HISS run on alpha-quartz SiO2, palladium dopant on a silicon site (Pd(Si)), net spin 1 μB at charge -1 and 0 μB at charge -2, in a metastable form at charge -2 (remark: a lower electronic state was found; one vibration describes it poorly; a lower state was found; such values missed their lab check) finished: Huang Rhys factor (charge -1, from the geometry of charge -2) = 73, effective phonon energy (charge -1, along the -1/-2 configuration coordinate) = 13 meV, Huang Rhys factor (charge -2, from the geometry of charge -1) = 54, effective phonon energy (charge -2, along the -1/-2 configuration coordinate) = 21 meV, emission width at 0 K (electron capture at charge -1) = 0.49 eV, emission width at 0 K (hole capture at charge -2) = 0.54 eV
HISS run on monoclinic HfO2 (P21/c), Sc on Hf's site next to interstitial H, net spin 1 μB at charge -1 and 0 μB at charge -2 (remark: one charge is never the lowest (negative U); the pair isn't bound at some charges; one vibration describes it poorly; such values missed their lab check) finished: Huang Rhys factor (charge -1, from the geometry of charge -2) = 20, effective phonon energy (charge -1, along the -1/-2 configuration coordinate) = 102 meV, Huang Rhys factor (charge -2, from the geometry of charge -1) = 62, effective phonon energy (charge -2, along the -1/-2 configuration coordinate) = 55 meV
hybrid DFT (HSE06) run on sapphire (Al2O3), vacancy on the aluminum sublattice (V(Al)), net spin 2 μB at charge +1 and 3 μB at charge 0, in a metastable form at charge 0 (remark: a lower electronic state was found; one vibration describes it poorly; such values missed their lab check) finished: Huang Rhys factor (charge +1, from the geometry of charge 0) = 12, effective phonon energy (charge +1, along the +1/0 configuration coordinate) = 106 meV, Huang Rhys factor (charge 0, from the geometry of charge +1) = 99, effective phonon energy (charge 0, along the +1/0 configuration coordinate) = 45 meV, emission width at 0 K (electron capture at charge +1) = 1.25 eV
DD-r²SCAN run on monoclinic ZrO2 (P21/c, no. 14), vacancy on the zirconium sublattice (V(Zr)), net spin 0 μB at charge -2 and 1 μB at charge -3, in a metastable form at charge -3 (remark: one charge is never the lowest (negative U); one vibration describes it poorly; from an extrapolated curve; such values missed their lab check) finished: Huang Rhys factor (charge -2, from the geometry of charge -3) = 42, Huang Rhys factor (charge -3, from the geometry of charge -2) = 120
DFT (r2SCAN) run on InGaZnO4 (P2/m), Ga on Zn's site next to a vacancy of O, with its cations ordered, on the O site with 3 In + 1 Zn neighbours at a mean 2.12 Å, net spin 1 μB at charge +2 and 0 μB at charge +1, in a metastable form at charge +1 (remark: one charge is never the lowest (negative U); the pair isn't bound at some charges; one vibration describes it poorly; such values missed their lab check) finished: Huang Rhys factor (charge +2, from the geometry of charge +1) = 42, effective phonon energy (charge +2, along the +2/+1 configuration coordinate) = 28 meV, effective phonon energy (charge +1, along the +2/+1 configuration coordinate) = 22 meV
DD-r²SCAN run on c-Si, gallium–carbon complex (Ga(Si)–C(i)), net spin 0 μB at charge +1 and 1 μB at charge 0, in a metastable form at charge 0 (remark: it has rearranged away from the named sites; one vibration describes it poorly; such values missed their lab check) finished: Huang Rhys factor (charge +1, from the geometry of charge 0) = 41, effective phonon energy (charge +1, along the +1/0 configuration coordinate) = 11 meV, effective phonon energy (charge 0, along the +1/0 configuration coordinate) = 11 meV, emission width at 0 K (hole capture at charge 0) = 0.07 eV
DFT (r2SCAN) run on beta-Si3N4 (P63/m), Bi on Si's site, net spin 1 μB at charge -2 and 0 μB at charge -3 (remark: it has rearranged away from the named sites; one vibration describes it poorly; such values missed their lab check) finished: Huang Rhys factor (charge -2, from the geometry of charge -3) = 32, effective phonon energy (charge -2, along the -2/-3 configuration coordinate) = 39 meV, Huang Rhys factor (charge -3, from the geometry of charge -2) = 19, effective phonon energy (charge -3, along the -2/-3 configuration coordinate) = 39 meV, emission width at 0 K (hole capture at charge -3) = 0.47 eV
hybrid DFT (HSE06) run on wurtzite GaN (P63mc), interstitial Au, net spin 0 μB at charge +1 and 1 μB at charge 0, in a metastable form at charge +1 (remark: one vibration describes it poorly; from an extrapolated curve; such values missed their lab check) finished: Huang Rhys factor (charge 0, from the geometry of charge +1) = 50
DD-r²SCAN run on wurtzite AlN (P63mc), interstitial H, net spin 0 μB at charge +1 and 1 μB at charge 0, in a metastable form at charge +1 (remark: one charge is never the lowest (negative U); one vibration describes it poorly; such values missed their lab check) finished: Huang Rhys factor (charge +1, from the geometry of charge 0) = 17, effective phonon energy (charge +1, along the +1/0 configuration coordinate) = 233 meV, effective phonon energy (charge 0, along the +1/0 configuration coordinate) = 71 meV
HISS run on beta-Ga2O3 (C2/m, no. 12), carbon in an interstitial position (C(i)), net spin 0 μB at charge 0 and 1 μB at charge -1, in a metastable form at charge 0 (remark: a lower electronic state was found; one vibration describes it poorly; such values missed their lab check) finished: Huang Rhys factor (charge 0, from the geometry of charge -1) = 37, effective phonon energy (charge 0, along the 0/-1 configuration coordinate) = 52 meV, effective phonon energy (charge -1, along the 0/-1 configuration coordinate) = 62 meV